Simulation summary

* methylated amorphous SiO₂ with 2.8 Si-CH₃/nm² and 1.4 OH/nm² (model of SiOCH), reaction O-H* + SiPh(OMe)3 → O-SiPh(OMe)2* + MeOH (SiPh(OMe)3 = trimethoxy(phenyl)silane), 1.45 nm² supercell, gas pressure 10 Pa: transition-state theory on rev-vdW-DF2//r²SCAN+rVV10 (remark: this method missed its lab check on sticking probabilities; one patch of a glass that a learned potential made; the slab may have a lower form) log10 of the net turnover frequency in s⁻¹ at 150 °C, neglecting competing reactions -7.4, log10 of the net turnover frequency in s⁻¹ at 250 °C, neglecting competing reactions -6.8, log10 of the net turnover frequency in s⁻¹ at 350 °C, neglecting competing reactions -6.4, log10 of the net turnover frequency in s⁻¹ at 450 °C, neglecting competing reactions -6.1